| Formula | Space group | System | Method | Remark | Result |
|---|---|---|---|---|---|
| alpha-quartz SiO2 | P3221 | Ge on Si's site next to N on O's site, charge -1, atom: O with 1 Si at 1.60 Å and 1 Ge at 1.79 Å, 1.8 Å from the defect | r2SCAN | - | Bader charge of O (ground state) -1.49 e; change in the Bader charge of O (from the perfect crystal) 0.14 e |
| amorphous HfO2 with 6.7 OH groups/nm² | - | surface O atom (bonded to Hf, and to Si of the adsorbate; accepting an H bond from O; 1.1 Å below the adsorbate-free surface's top heavy atom) beside reacted SiCl4 (split into Cl3Si (on O) and Cl (on Hf)), at a coverage of 0.84/nm² | r2SCAN on r2SCAN+rVV10 geometries | one small patch, and a learned potential made the glass; other products may be lower | Bader charge of O (ground state) -1.50 e; Bader charge of O (with the core hole, counting its charge) -0.87 e |
| sapphire (aluminum(III) oxide) | - | nearest-neighbor Mg_Al–Va_O pair, net charge +1 e | r2SCAN | - | Bader charge of O (one atom 2.1 Å from the defect's centre) -1.66 e; Bader charge of O (one atom 2.2 Å from the defect's centre) -1.66 e; Bader charge of O (mean over 2 atoms 2.3 Å from the defect's centre) -1.65 e; Bader charge of Al (one atom 2.4 Å from the defect's centre) 2.48 e; Bader charge of O (one atom 2.7 Å from the defect's centre) -1.68 e; Bader charge of Al (one atom 2.8 Å from the defect's centre) 2.47 e |
| indium gallium zinc oxide | P2/m | Ga_In, Ga and Zn ordered in rows, charge 0, on the In site with 6 O at 2.17 to 2.23 Å, atom: O with 2 Ga at 1.94 to 2.12 Å and 2 In at 2.22 Å, 2.1 Å from the defect | r2SCAN | - | Bader charge of O (ground state) -1.30 e; change in the Bader charge of O (from the perfect crystal) 0.00 e |